SiH(CH3)3 adsorbed on Ir(111) precovered with 7.8 Si per nm², 1.03 nm² cell by rev-vdW-DF2 -> adsorbate net charge from Bader charge analysis -0.04 e, work-function difference between the surface with and without the adsorbate -0.28 eV, highest-frequency harmonic mode of the adsorbate 3012 cm-1
N2H4 on unpassivated, bare Ni(111), molecular adsorption, coverage 1.20 nm⁻² by r²SCAN+rVV10 -> Q_Bader(adsorbate), net 0.14 e, ΔΦ_ads -1.69 eV, absolute value of the Hirshfeld magnetic moment on the adsorbate 0.04 μB
CHC(C)N* on Co/Si-terminated CoSi2(110) by rev-vdW-DF2 -> adsorbate net charge from Bader charge analysis -3.24 e, ΔΦ (after minus before adsorption) at one adsorbate per 1.21 nm² -0.09 eV, highest-frequency harmonic mode of the adsorbate 2994 cm-1
Si2Cl6 on unpassivated, bare Cu(100), molecular adsorption, coverage 0.99 nm⁻² by r²SCAN+rVV10 (remark: at best metastable, as a reacted form is lower in r2SCAN+rVV10) -> Q_Bader(adsorbate), net -0.08 e, ΔΦ_ads -0.59 eV
Hf(NH2)Cp2Cl adsorbed on Hf/N-terminated HfN(100) by rev-vdW-DF2 -> adsorbate net charge from Bader charge analysis -1.11 e, ΔΦ (after minus before adsorption) at one adsorbate per 1.54 nm² 0.03 eV, highest-frequency harmonic mode of the adsorbate 3458 cm-1
NbBr5/Si-terminated NbSi2(10-12) with an Br precoverage of 6.5 nm⁻², 1.53 nm² of surface per periodic cell by rev-vdW-DF2 (remark: the surface itself rearranges) -> adsorbate net charge from Bader charge analysis -0.12 e, work-function difference between the surface with and without the adsorbate 0.06 eV, highest-frequency harmonic mode of the adsorbate 311 cm-1
atomic I adsorbed on Si-terminated TaSi2(10-12) precovered with 7.9 CH3 per nm², 1.53 nm² cell by rev-vdW-DF2 (remark: the surface itself rearranges; an adsorbed state may be short-lived; the layer has a lower arrangement that the search missed) -> adsorbate net charge from Bader charge analysis -0.46 e, work-function difference between the surface with and without the adsorbate 0.16 eV, highest-frequency harmonic mode of the adsorbate 99 cm-1
SiH3SiH2 adsorbed on Co/Si-terminated CoSi(100) precovered with 1.3 iPr-amd per nm², 1.56 nm² cell, iPr-amd: N,N'-diisopropylacetamidinate by rev-vdW-DF2 -> adsorbate net charge from Bader charge analysis -0.06 e, work-function difference between the surface with and without the adsorbate 0.11 eV, highest-frequency harmonic mode of the adsorbate 2053 cm-1
CoCp(CO)2 adsorbed on a free monolayer of MoS2, with one top S in 16 missing, coverage 0.72 per nm², intact by r²SCAN+rVV10 (remark: at best metastable, as a reacted form is lower in r2SCAN+rVV10) -> Q_Bader(adsorbate), net 0.03 e, adsorbate-induced shift of the vacuum level -0.38 eV
Mo(NH3)I2 bound to the (001) face of β-Mo2N terminated by both molybdenum and nitrogen by rev-vdW-DF2 (remark: some starts fell apart, so it may be short-lived) -> adsorbate net charge from Bader charge analysis -0.18 e, ΔΦ (after minus before adsorption) at one adsorbate per 1.08 nm² -0.64 eV, highest-frequency harmonic mode of the adsorbate 3417 cm-1
AlH(CH3)* on Br-precovered Al-terminated γ-TiAl(110) (7.3 Br per nm²), 1.37 nm² of surface per periodic cell by rev-vdW-DF2 (remark: the surface itself rearranges; the layer rearranges into a lower form than its reference; an adsorbed state may be short-lived; the layer has a lower arrangement that the search missed; may include a further rebuilding of the surface) -> adsorbate net charge from Bader charge analysis -0.16 e, work-function difference between the surface with and without the adsorbate 0.12 eV, highest-frequency harmonic mode of the adsorbate 3037 cm-1
CCHCHCCCHCHC* on Pt(111) by rev-vdW-DF2 -> adsorbate net charge from Bader charge analysis -0.29 e, ΔΦ (after minus before adsorption) at one adsorbate per 1.29 nm² -1.11 eV, highest-frequency harmonic mode of the adsorbate 3100 cm-1
Sc(N(CH3)2)2 adsorbed on Sc/Si-terminated ScSi(010) (axes c < a < b) by rev-vdW-DF2 -> adsorbate net charge from Bader charge analysis -0.28 e, ΔΦ (after minus before adsorption) at one adsorbate per 1.16 nm² -0.34 eV, highest-frequency harmonic mode of the adsorbate 2965 cm-1
F-precovered Ru(0001) (11.8 F per nm²) with adsorbed CH3O, 1.02 nm² of surface per periodic cell by rev-vdW-DF2 -> adsorbate net charge from Bader charge analysis -0.28 e, work-function difference between the surface with and without the adsorbate -0.60 eV, highest-frequency harmonic mode of the adsorbate 3078 cm-1
Ti(cyclo[CCHCHCHCH])(CH3)2Cp adsorbed on Si/Ti-terminated C54-TiSi2(131) (axes a < b < c) by rev-vdW-DF2 (remark: an adsorbate's ring lies on the surface, and has nearly left its metal) -> adsorbate net charge from Bader charge analysis -0.62 e, ΔΦ (after minus before adsorption) at one adsorbate per 1.84 nm² -0.20 eV, highest-frequency harmonic mode of the adsorbate 3170 cm-1
NF3 adsorbed on a bare MgO(100) slab, molecular adsorption, coverage 0.71 nm⁻² by r²SCAN+rVV10 (remark: at best metastable, as a reacted form is lower in r2SCAN+rVV10) -> Q_Bader(adsorbate), net -0.05 e, adsorbate-induced shift of the vacuum level -0.03 eV